{"formula": "CH2CH on the (111) surface of rhodium precovered with 4.0 carbon atoms per nm²", "case": "lateral cell area: 1.01 nm²", "xc": "rev-vdW-DF2", "q_ads (Bader) [e]": -0.11, "adsorption-induced work function shift Δφ [eV]": -0.43, "highest adsorbate normal-mode frequency (harmonic approximation) [cm-1]": 2997}
{"formula": "atomic F adsorbed on Ru(0001) precovered with 9.8 F per nm²", "case": "1.02 nm² cell", "xc": "rev-vdW-DF2", "q_ads (Bader) [e]": -0.54, "adsorption-induced work function shift Δφ [eV]": 0.13, "highest adsorbate normal-mode frequency (harmonic approximation) [cm-1]": 532}
{"formula": "HfBr4 adsorbed on amorphous SiO2 with 2.1 OSiMe3 and 2.1 OH per nm²", "case": "coverage 0.69 per nm², intact", "xc": "r²SCAN+rVV10", "remark": "distant slab atoms move, so it may depend on the cell's size; one small patch, and a learned potential made the glass; the surface is metastable, as it has a lower form", "adsorbate net charge from Bader analysis [e]": -0.05, "adsorption-induced vacuum level shift [eV]": 0.77}
{"formula": "SiH2Cl adsorbed on Si-terminated C54-TiSi2(111) precovered with 8.8 Si per nm²", "case": "1.36 nm² cell", "xc": "rev-vdW-DF2", "q_ads (Bader) [e]": 0.09, "adsorption-induced work function shift Δφ [eV]": -0.11, "highest adsorbate normal-mode frequency (harmonic approximation) [cm-1]": 2168}
{"formula": "CH3 adsorbed on Al/Ni-terminated NiAl(110) precovered with 8.5 CH3 per nm²", "case": "0.94 nm² cell", "xc": "rev-vdW-DF2", "q_ads (Bader) [e]": -0.68, "adsorption-induced work function shift Δφ [eV]": 0.00, "highest adsorbate normal-mode frequency (harmonic approximation) [cm-1]": 3066}
{"formula": "CF3C(O)CC(CF3)O adspecies on the Al termination of CuAl2(001) (theta phase)", "xc": "rev-vdW-DF2", "q_ads (Bader) [e]": -3.27, "work function shift on adsorption at 1 adsorbate per 1.83 nm² [eV]": 0.74, "highest adsorbate normal-mode frequency (harmonic approximation) [cm-1]": 1550}
{"formula": "ZnEt2 adsorbed on 4H-SiC(0001), with one H on each top Si atom", "case": "adsorbed without dissociation, 0.64/nm²", "xc": "r²SCAN+rVV10", "adsorbate net charge from Bader analysis [e]": -0.01, "adsorption-induced vacuum level shift [eV]": -0.01}
{"formula": "Si(nPr)(OMe)3 adsorbed on hydroxylated monoclinic ZrO2(-111), with 4.5 bridging OH per nm²", "case": "adsorbed without dissociation, 0.75/nm²", "xc": "r²SCAN+rVV10", "remark": "a bond of the surface opens", "adsorbate net charge from Bader analysis [e]": 0.07, "adsorption-induced vacuum level shift [eV]": -0.71}
{"formula": "H2 on hydroxylated wurtzite-phase ZnO(0001) carrying 5.6 μ-OH groups per nm²", "case": "adsorbed without dissociation, 0.92/nm²", "xc": "r²SCAN+rVV10", "remark": "the slab has an unscreened polarization field", "adsorbate net charge from Bader analysis [e]": -0.01, "adsorption-induced vacuum level shift [eV]": 0.00}
{"formula": "NO on the methylcyclopentadienyl-modified Ir(111) slab (initial MeCp surface density 1.9 per nm²)", "case": "lateral cell area: 1.61 nm²", "xc": "rev-vdW-DF2", "q_ads (Bader) [e]": -0.66, "adsorption-induced work function shift Δφ [eV]": 0.17, "highest adsorbate normal-mode frequency (harmonic approximation) [cm-1]": 1359}
{"formula": "acetic acid adsorbed on bare monoclinic WO3(001)", "case": "adsorbed without dissociation, 0.92/nm²", "xc": "r²SCAN+rVV10", "adsorbate net charge from Bader analysis [e]": 0.08, "adsorption-induced vacuum level shift [eV]": -0.74}
{"formula": "MoF6 adsorbed on the clean p(2×2) Si0.5Ge0.5(100) surface with buckled dimers", "case": "adsorbed without dissociation, 0.82/nm²", "xc": "r²SCAN+rVV10", "remark": "partly dissociated, with a bond stretched by over 18%; the gap nearly closes, so it's sensitive to the cell and method; one random arrangement of the alloy", "adsorbate net charge from Bader analysis [e]": -1.55, "adsorption-induced vacuum level shift [eV]": 0.95, "absolute value of the Hirshfeld magnetic moment on the adsorbate [Bohr magnetons]": 1.77}
{"formula": "CCHCHCHC(C)CC on Mo(321)", "xc": "rev-vdW-DF2", "q_ads (Bader) [e]": -3.48, "work function shift on adsorption at 1 adsorbate per 1.11 nm² [eV]": -0.15, "highest adsorbate normal-mode frequency (harmonic approximation) [cm-1]": 3034}
{"formula": "SiOCH(CH2N(CH3)2)(CH3) adsorbate on the Ni-terminated δ-Ni2Si(100) slab (bulk lattice constants b < a < c)", "xc": "rev-vdW-DF2", "q_ads (Bader) [e]": 0.41, "work function shift on adsorption at 1 adsorbate per 1.05 nm² [eV]": -1.10, "highest adsorbate normal-mode frequency (harmonic approximation) [cm-1]": 3039}
{"formula": "adsorbed cyclo-CCHCHCHCH on the Si-terminated (210) surface of TiSi (indexed with b < c < a)", "xc": "rev-vdW-DF2", "q_ads (Bader) [e]": -1.26, "work function shift on adsorption at 1 adsorbate per 0.97 nm² [eV]": -0.36, "highest adsorbate normal-mode frequency (harmonic approximation) [cm-1]": 3144}
{"formula": "C2H4 on O-terminated TiN(111), with a full O layer occupying the next N layer's sites", "case": "adsorbed without dissociation, 1.08/nm²", "xc": "r²SCAN+rVV10", "remark": "an idealized termination", "adsorbate net charge from Bader analysis [e]": 0.02, "ΔWF on adsorption [eV]": -0.05}
{"formula": "CHC adsorbed on Si-terminated hexagonal MoSi2(10-11)", "xc": "rev-vdW-DF2", "q_ads (Bader) [e]": -2.31, "work function shift on adsorption at 1 adsorbate per 1.07 nm² [eV]": -0.11, "highest adsorbate normal-mode frequency (harmonic approximation) [cm-1]": 3006}
{"formula": "CH2 adsorption complex on clean W(110)", "case": "adsorbed without dissociation, 0.88/nm²", "xc": "r²SCAN+rVV10", "adsorbate net charge from Bader analysis [e]": -0.88, "ΔWF on adsorption [eV]": -0.20, "absolute value of the Hirshfeld magnetic moment on the adsorbate [Bohr magnetons]": 0.00}
{"formula": "CO on clean GaN(10-10)", "case": "adsorbed without dissociation, 1.01/nm²", "xc": "r²SCAN+rVV10", "adsorbate net charge from Bader analysis [e]": 0.08, "adsorption-induced vacuum level shift [eV]": 0.60}
{"formula": "SiHOC(CH3)(CHC(CH3)(O)) adsorbed on Ni/Si-terminated NiSi(010) (axes b < a < c)", "xc": "rev-vdW-DF2", "q_ads (Bader) [e]": -1.64, "work function shift on adsorption at 1 adsorbate per 1.16 nm² [eV]": -0.73, "highest adsorbate normal-mode frequency (harmonic approximation) [cm-1]": 3041}
{"formula": "adsorbed Ta(NH3)F3 species on the N-terminated (10-11) facet of ε-phase TaN", "xc": "rev-vdW-DF2", "q_ads (Bader) [e]": 0.19, "work function shift on adsorption at 1 adsorbate per 1.12 nm² [eV]": -0.25, "highest adsorbate normal-mode frequency (harmonic approximation) [cm-1]": 3439}
{"formula": "CH2NH2 adsorbed on Si-terminated tetragonal WSi2(112)", "xc": "rev-vdW-DF2", "q_ads (Bader) [e]": -0.61, "work function shift on adsorption at 1 adsorbate per 1.24 nm² [eV]": -0.73, "highest adsorbate normal-mode frequency (harmonic approximation) [cm-1]": 3391}
{"formula": "N2O + bare rutile TiO2(110) system", "case": "adsorbed without dissociation, 0.87/nm²", "xc": "r²SCAN+rVV10", "adsorbate net charge from Bader analysis [e]": 0.02, "adsorption-induced vacuum level shift [eV]": -0.29}
{"formula": "Mo(NH2)(CO)(ads) on β-Mo2N(001) (Mo/N-term.)", "xc": "rev-vdW-DF2", "q_ads (Bader) [e]": -0.58, "work function shift on adsorption at 1 adsorbate per 1.08 nm² [eV]": -0.31, "highest adsorbate normal-mode frequency (harmonic approximation) [cm-1]": 3428}